Computed values

Q: What does r2SCAN meta-GGA give for rhombohedral ordered Cd₀.₆Hg₀.₄S [R3m, No. 160]?
A: The calculated largest gap near E_F is 0.650 eV and the calculated gap between the highest occupied and lowest unoccupied levels is 0.650 eV.

Q: What does GGA-PBEsol give for the scheelite-type AgO₄I(001) surface (11.7 Å thin film) (remark: doubtful)?
A: The average DOS within approximately ±0.2 eV of the Fermi level is 0.095 states/eV per atom.

Q: What does GGA-PBEsol give for a tin-on-aluminum substitution (SnAl) in rhombohedral InAlTe₃ [R3̄, No. 148] (1 out of 6)?
A: The lattice parameter a is 7.225 angstrom, the unit-cell edge length c is 19.69 angstrom, the mean distance between the dopant and its 6 nearest neighbours is 2.970 angstrom and the relative change in volume per atom is 1.850 %.

Q: What does optB88-vdW give for the (110) surface of TiNbRu2 [Fm-3m] (4.4 Å film)?
A: The calculated E_gap is 0.00 eV.

Task: estimate the GGA-PBEsol result for tetragonal FePd₃Cu₃Al [P4̄m2, No. 115].
Answer: average DOS within approximately ±0.4 eV of the Fermi level 0.609 states/eV per atom, degree of spin polarisation around E_F -57.61 % and max. atomic spin moment m_s 3.077 Bohr magnetons

Task: estimate the PET-MAD-S 1.6 (machine-learned potential) result for orthorhombic WSnS₂Te₂ [Imm2, No. 44].
Answer: bulk modulus K 30 GPa

Task: estimate the GGA-PBEsol result for the (11-20) surface of InGaZnO4 [R3m] (8.3 Å film).
Answer: E_vac − E_CBM 4.74 eV

Experiment gives AgInSe2 (I-42d) a = 6.102, c = 11.69 Å (chalcopyrite, 298 K) and a density of 5.81 g/cm³ (chalcopyrite, X-ray).
Task: estimate the r2SCAN meta-GGA result for chalcopyrite silver indium selenide.
Answer: lattice parameter a 6.151 angstrom, unit-cell edge length c 11.87 angstrom, D_calc 5.627 g/cc, ⟨d_NN⟩ 2.621 angstrom and shortest interatomic distance d_min 2.609 angstrom

Q: What does GGA-PBE give for the (010) surface plane of orthorhombic Au₂O₃ (gold(III) oxide) [Fdd2, No. 43] (12.8 Å thin film)?
A: The E_vac − E_VBM is 6.50 eV.

Task: estimate the r²SCAN+rVV10 result for a sheet of TlI [Cmcm] (2 layers).
Answer: ⟨d_NN⟩ 3.293 angstrom, thickness between the outermost atoms 10.08 angstrom and average interlayer distance d 6.438 angstrom

Task: estimate the GGA-PBE result for the (001) surface plane of cubic NaTl (sodium thallide) [Fd3̄m, No. 227] (7.5 Å thin film).
Answer: work function 2.57 eV

Task: estimate the GGA-PBEsol result for a neutral lanthanum monovacancy (VLa) (next to 2 Al, 8 La and 2 Mg) in tetragonal MgLa₆Al [P4/mmm, No. 123] (supercell of 32 atoms).
Answer: average outward displacement of the defect's nearest neighbors -0.104 angstrom and largest displacement of a host atom 0.315 angstrom

Q: What does GGA-PBE give for the (110) surface of FeCu [P4/mmm] (7.0 Å film)?
A: The magnetic moment is 1.41 μ_B/atom.

Q: What does GGA-PBE give for the rhombohedral ordered Sn₀.₅Ge₀.₅Se(112̄0) surface [R3m, No. 160] (6.2 Å thin film)?
A: The E_vac − E_CBM is 4.09 eV.

Task: estimate the r²SCAN+rVV10 result for the rhombohedral ordered ZnS₀.₅Se₀.₅(112̄0) surface [R3m, No. 160] (3.9 Å thin film).
Answer: calculated E_gap 3.10 eV

Task: estimate the rev-vdW-DF2 result for Sn2GeSe6 [P-31m].
Answer: E_f -0.26 eV/atom

Q: What does GGA-PBEsol give for the (111) surface of PdAl2 [Fm-3m] (10.3 Å film)?
A: The work function is 4.26 eV.

Q: What does DFT-LDA give for orthorhombic Al₂In₂Sb₃N [Cmm2, No. 35] (remark: doubtful: the cell and its end members may not have kept one structure)?
A: The ΔE_mix vs. P4̄3m In₄Sb₃N and P4̄3m Al₄Sb₃N is -24.69 meV atom⁻¹.

Q: What does DFT-LDA give for the (112̄0) surface plane of rhombohedral ScAlO₃ (scandium aluminate) [R3c, No. 161] (5.1 Å thin film)?
A: The E_vac − E_CBM is 3.04 eV.

Task: estimate the PBE0@PBE result for the pyrite-type CdSe₂(001) surface (6.7 Å thin film).
Answer: calculated E_gap 2.24 eV

Task: estimate the PBE+D3(BJ) result for a 2D sheet of rhombohedral Sb₂SeTe₂ [R3m, No. 160] (2L) (remark: doubtful).
Answer: E_vac − E_CBM 4.91 eV

Q: What does PBE+D3 give for the hexagonal Cu₃Sn(0001) surface [P6₃/mmc, No. 194] (4.3 Å thin film)?
A: The average DOS within approximately ±0.2 eV of the Fermi level is 0.483 states/eV per atom.

Task: estimate the revPBE+D3(BJ) result for a 2D sheet of monoclinic CaH₄CdO₄ [P2/m, No. 10] (1 layer thick).
Answer: calculated E_gap 3.41 eV

Task: estimate the vdW-DF-cx result for the hexagonal NiPt(112̄0) surface [P6̄m2, No. 187] (9.4 Å thin film).
Answer: average DOS within approximately ±0.2 eV of the Fermi level 1.645 states/eV per atom, degree of spin polarisation around E_F -59.37 % and max. atomic spin moment m_s 0.795 Bohr magnetons

Task: estimate the PBE0 result for a neutral aluminum monovacancy (VAl) (next to 3 As and 1 Sb) in monoclinic GaAl₃As₂SbP [Pm, No. 6] (supercell of 32 atoms).
Answer: calculated gap between the highest occupied and lowest unoccupied levels 0.000 eV and max. atomic spin moment m_s 0.111 Bohr magnetons

Q: What does GGA-PBEsol give for the orthorhombic TiTa₂NbO₈(010) surface [Imm2, No. 44] (3.4 Å thin film) (remark: doubtful)?
A: The magnetic moment is 0.06 μ_B/atom.

Task: estimate the r2SCAN meta-GGA result for cubic ordered Zn₀.₇₅Cd₀.₂₅O [P4̄3m, No. 215] (remark: doubtful: it includes the strain energy of another functional's geometry).
Answer: E_f -1.50 eV/atom

Task: estimate the revTPSS result for a tantalum-on-tungsten substitution (TaW) in tetragonal WGeSi [I4mm, No. 107] (20% Ta doping).
Answer: average DOS within approximately ±0.4 eV of the Fermi level 0.243 states/eV per atom

Task: estimate the r2SCAN meta-GGA result for a scandium-on-tungsten substitution (ScW) in orthorhombic ZrWMo₂Si₄ [Pmm2, No. 25] (1 out of 4).
Answer: substitution energy E_sub -1.29 eV

Q: What does HSE06 hybrid DFT give for a neutral fluorine monovacancy (VF) (site 4 of 4) in monoclinic ordered Mg₀.₇₅Cd₀.₂₅F₂ [P2/m, No. 10] (supercell of 24 atoms) (remark: doubtful)?
A: The net μ_spin per cell is 0.500 Bohr magnetons and the max. atomic spin moment m_s is 0.100 Bohr magnetons.

Task: estimate the DFT-LDA result for CdMgZn4Se6 [P3m1].
Answer: C33 121.2 GPa, C44 17.30 GPa, highest zone-center phonon frequency of the computed cell 329.1 1/cm and ΔE_mix vs. P3m1 CdZn₅Se₆ and P3m1 CdMg₅Se₆ 7.010 meV atom⁻¹

Task: estimate the GGA-PBEsol result for a neutral hafnium monovacancy (VHf) in tetragonal ordered Hf₀.₅Zr₀.₅N [P4/nmm, No. 129] (supercell of 32 atoms).
Answer: average DOS within approximately ±0.4 eV of the Fermi level 0.269 states/eV per atom